Calculated properties

Q: What does DFT (PBE) give for HoVRu4Ge2 [I4_1/amd, No. 141] (no spin)?
A: The shear modulus of elasticity is 84 GPa and the Young's modulus is 221 GPa.